Simulation summary

| Crystal | System | Method | Remark | Stable charge with the Fermi level at the VBM of amorphous InGa3Zn2O8 [e] |
|---|---|---|---|---|
| O vacancy plus added NH near the interface between amorphous HfO2 and the amorphous InGa3Zn2O8 beneath it | distance from interface 1 into the amorphous InGa3Zn2O8: 0.7 Å | r2SCAN | one site in one model; shallow levels aren't counted; the passivant doesn't stay bonded at the defect; the defect moves or rebonds away from this site; includes a wider rearrangement of the stack; a more oxidized form may be more stable | 6 |